| Crystal | Space group | Method | Calculated bandgap [eV] |
|---|---|---|---|
| tetragonal VFeNi2 | P4/mmm, tetragonal | r2SCAN | 0.0 |
| K2Ag2SnTe4 | Ibam | r2SCAN | 0.8 |
| PbBiTe2Br | Pnma | HSE06 | 1.6 |
| triclinic Sr2B2O5 | P-1, triclinic | DD-r2SCANH with spin-orbit coupling | 7.8 |